{"compound": "monoclinic RbKPuCl6", "space_group": "Cc", "method": "r²SCAN+U", "saturation magnetization [T]": 0.17}
{"compound": "monoclinic Y4Ga2O", "space_group": "P21/m", "method": "DFT-r2SCAN", "saturation magnetization [T]": 0.025, "spin polarisation at the Fermi level [%]": 24}
{"compound": "Li2SrNbF8", "space_group": "I-4", "method": "DFT-r2SCAN", "saturation magnetization [T]": 0.081}
{"compound": "monoclinic CsCu2TcCl8", "space_group": "C2/m", "method": "r²SCAN+rVV10", "saturation magnetization [T]": 0.15, "spin polarisation at the Fermi level [%]": -100}
{"compound": "orthorhombic MnCu5Al6", "space_group": "Immm", "method": "DFT-r2SCAN", "saturation magnetization [T]": 0.16, "spin polarisation at the Fermi level [%]": -20}
{"compound": "triclinic CuMnTe3", "space_group": "P-1", "method": "r²SCAN+rVV10", "saturation magnetization [T]": 0.31, "spin polarisation at the Fermi level [%]": 89}
{"compound": "tetragonal Fe4Ni4Rh5", "space_group": "I4/m", "method": "DFT-r2SCAN", "saturation magnetization [T]": 1.37, "spin polarisation at the Fermi level [%]": -28}
{"compound": "orthorhombic EuBeH4", "space_group": "Pnma", "method": "DFT-r2SCAN", "saturation magnetization [T]": 1.39}
{"compound": "V3Ge5", "space_group": "Pnna", "method": "DFT-r2SCAN", "saturation magnetization [T]": 0.040, "spin polarisation at the Fermi level [%]": -26}
{"compound": "trigonal CrMnAs2", "space_group": "P-3m1", "method": "DFT-r2SCAN", "saturation magnetization [T]": 1.16, "spin polarisation at the Fermi level [%]": 55}
{"compound": "Y6SbO12", "space_group": "R-3", "method": "DFT-r2SCAN", "saturation magnetization [T]": 0.045, "spin polarisation at the Fermi level [%]": -100}
{"compound": "triclinic Mn3Cr3Ti2O16", "space_group": "P1", "method": "r²SCAN+U", "saturation magnetization [T]": 0.69}
{"compound": "orthorhombic Ni5Cu3", "space_group": "Cmmm", "method": "DFT-r2SCAN", "saturation magnetization [T]": 0.37, "spin polarisation at the Fermi level [%]": -55}
{"compound": "L21 Co2MnSb", "method": "DFT-r2SCAN", "saturation magnetization [T]": 1.31, "spin polarisation at the Fermi level [%]": 100}
{"compound": "monoclinic LaNp4O12", "space_group": "C2/m", "method": "DFT-r2SCAN", "saturation magnetization [T]": 0.28, "spin polarisation at the Fermi level [%]": 100}
{"compound": "orthorhombic Ce4O3Cl4", "space_group": "Pmm2", "method": "r²SCAN+U", "saturation magnetization [T]": 0.10}